DFT results

Ga₄Al₂Te₃S₃ (Cm) by DD-r²SCANH with spin-orbit coupling -> computed band gap 1.33 eV